beta′-AgZn by PBEsol + Boltzmann transport (remark: the same calculation in r2SCAN missed its lab check) -> phonon-limited resistivity at 295 K 5.23 μΩ cm, phonon-limited resistivity at 373 K 6.66 μΩ cm, phonon-limited resistivity at 673 K 12.1 μΩ cm
gallium monophosphide, Hf incorporated on the Ga sublattice (Hf<sub>Ga</sub>), N<sub>defect</sub> = 1e20 cm^-3, charge state +1, free-carrier scattering omitted by r2SCAN + T-matrix and Boltzmann transport (remark: this method missed its lab check on dopants that give free carriers) -> mean phonon-defect scattering rate from the mass change alone (0.5 THz) 0.024 ns⁻¹, mean phonon-defect scattering rate from the mass change alone (1 THz) 0.53 ns⁻¹, mean phonon-defect scattering rate from the mass change alone (1.5 THz) 5.6 ns⁻¹, mean phonon-defect scattering rate from the mass change alone (2 THz) 78 ns⁻¹, mean phonon-defect scattering rate from the mass change alone (3 THz) 41 ns⁻¹
amorphous InGaZnO4, O atom (bonded to 1 Ga and 2 Zn; 2.11 Å from the defect) at interstitial H (charge +1; as a hydroxyl; nearest metals Zn at 2.5 Å, Zn at 2.5 Å, In at 2.6 Å, Zn at 2.7 Å and Ga at 3.1 Å) by HSE06 on r2SCAN geometries (remark: such values missed their lab check; a learned potential made the glass; includes a lasting rearrangement of the glass; the sign means little, as η is near 1) -> quadrupole coupling C_Q of ¹⁷O -3.60 MHz
bare Mo(110) vs. methylated amorphous SiO<sub>2</sub> standing in for SiOCH, σ(Si-CH<sub>3</sub>) = 2.8 nm⁻², σ(OH) = 1.4 nm⁻², initial uptake of MoCl5 after the inhibitor pyridine (100 Pa; a full layer wherever it stays), at 10 Pa precursor by transition-state theory on optB88-vdW//r2SCAN+rVV10 (no better than guessing on published processes) (remark: r2SCAN+rVV10 missed its lab check on sticking probabilities; first steps on ideal surfaces, not a film's selectivity; one patch of a glass that a learned potential made; the limits are for a further step that takes 1 s or no time; the slab may have a lower form; this approach missed its lab check on selectivity; uptake on Mo(110) may be too high) -> lower limit of log10 of the uptake rate on Mo(110) over that on SiOCH (400 °C) -3.8, lower limit of log10 of the uptake rate on Mo(110) over that on SiOCH (550 °C) -5.5, upper limit of log10 of the uptake rate on Mo(110) over that on SiOCH (400 °C) 2.9, upper limit of log10 of the uptake rate on Mo(110) over that on SiOCH (550 °C) 3.2
CoI<sub>2</sub>* on Si-terminated CoSi<sub>2</sub>(111) by rev-vdW-DF2 -> zero-point energy change on adsorption 0.03 eV, net Bader charge on the adsorbate -0.57 e, work function change on adsorption (one adsorbate per 1.12 nm²) -0.18 eV, highest harmonic wavenumber of the adsorbate 250 cm-1
the reaction CH2NC(CH3)NC* → CHNC(CH3)NC* + H* on Ir(111) by rev-vdW-DF2 (remark: not checked against measurements) -> reaction energy (each species adsorbed separately) -0.16 eV
amorphous In-Ga-Zn oxide (In:Ga:Zn = 4:2:3), Zn atom (bonded to 3 O; to 4 O without the defect; 1.86 Å from the defect) at an O vacancy (charge 0; the missing O was bonded to 1 In, 1 Ga and 1 Zn; nearest metals In at 1.4 Å, Zn at 1.9 Å, Zn at 2.7 Å, Ga at 3.1 Å and In at 3.4 Å) by HSE06 on r2SCAN geometries (remark: such values missed their lab check; a learned potential made the glass; the sign means little, as η is near 1) -> quadrupole coupling C_Q of ⁶⁷Zn 18.5 MHz
tungsten silicide (I4/mmm), Al diffusion via vacancies, substituting for Si, as a complex with a vacant Si site by PBEsol on r2SCAN geometries (remark: the same calculation in r2SCAN missed its lab check; may not be converged with the cell's size) -> activation energy of diffusion at a fixed vacancy concentration 0.80 eV
bare Mo(110) surface, reaction Ta(NMe2)5 → TaC8H23N4* + C2H6N* + H* (in which further bonds part too; Ta(NMe2)5 = pentakis(dimethylamido)tantalum), 1.12 nm² surface unit cell by rev-vdW-DF2//r2SCAN+rVV10 (remark: r2SCAN+rVV10 missed its lab check on barriers; a lower path may exist; other bonds change too; the adsorbed molecule has a nearly broken bond) -> activation barrier (from the adsorbed state) 0.27 eV
scission of CH<sub>3</sub>CH* into CH<sub>2</sub>CH* and H* on Si-terminated MnP-type RhSi(011) (cell axes ordered b < a < c) by rev-vdW-DF2 (remark: this method missed its lab check) -> activation barrier from the adsorbed reactant 0.90 eV
β-trisilicon tetranitride (P6<sub>3</sub>/m), Si on the N site (Si<sub>N</sub>), charge +2, spin 1/2, on the N site with 3 Si at a mean 1.73 Å, about C1 symmetry, nucleus: N with 3 Si at 1.70 to 1.76 Å, 2.76 Å from the atom with the most spin by r2SCAN on HSE06 geometries -> quadrupole coupling eQVzz/h of ¹⁴N -1.66 MHz, net spin on the atom (in its Voronoi cell) 0.111 electrons
bare monoclinic WO3(001), ordered monolayer of the carboxylic acid C11H5F17O2 (R-COOH → RCOO* + H*, R = 1H,1H,2H,2H-perfluorodecyl, H* on a surface anion) by optB88-vdW on rev-vdW-DF2 geometries (remark: not checked against measurements; a small difference, which magnifies errors; at one density or more, protons moved, so the layer isn't quite the equation's product) -> reaction energy per added molecule (on going from 1.84 to 3.69 per nm², negative if favourable) -2.7 eV
the gas-phase silylation Pt(CH2CHCH2)2 + SiH4 → Pt(CH2CHCH2)(SiH3) + CH3CHCH2 by PW6B95-D3(BJ)//ωB97X-D3(BJ) (remark: not checked against measurements; the saddle lies below the separated products; part of the path wasn't followed, so the barrier may be higher) -> activation enthalpy at 298 K (from separated reactants, singlet path) 47.5 kJ/mol
reaction [PtCl2(OH)2(H2O)2](aq) ⇌ [PtCl2(OH)3(H2O)]⁻(aq) + H⁺(aq) by PBE0-D3(BJ)/SMD//B3LYP-D4 with 12 explicit outer waters (remark: the same calculation in ωB97M-V/SMD missed its lab check; the method's mean absolute error on like measurements is 2.2 log units) -> pKa at 25 °C 2.0
4H-carborundum, Ge incorporated on the C sublattice (Ge<sub>C</sub>), 4H, hexagonal C site, charge state +1, 1 unpaired electron by DFT-r2SCAN (remark: rough, as its electronic state depends on the k-points) -> on-site force constant of Ge (softest direction) 18.7 eV/Å², on-site force constant of Ge (intermediate direction) 23.9 eV/Å², on-site force constant of Ge (stiffest direction) 26.5 eV/Å²
a-SiO<sub>2</sub> with 4.1 OH/nm², reaction O-H* + O-SiH3* → (O)2SiH2* + H2 (later ligand exchange; following O-H* + SiH3(NiPr2) → O-SiH3* + HNiPr2; the grafted Si is bonded to one O of the surface), surface cell area 1.45 nm² by r2SCAN+rVV10 (remark: one patch of a glass that a learned potential made) -> H-H distance at the transition state (a bond that the reaction forms) 1.11 Å, Si-O distance at the transition state (a bond that the reaction forms) 1.82 Å, H-O distance at the transition state (a bond that the reaction forms) 1.26 Å, O-H distance at the transition state (a bond that the reaction breaks, shorter of two) 1.11 Å, O-H distance at the transition state (a bond that the reaction breaks, longer of two) 1.16 Å, Si-H distance at the transition state (a bond that the reaction breaks) 1.66 Å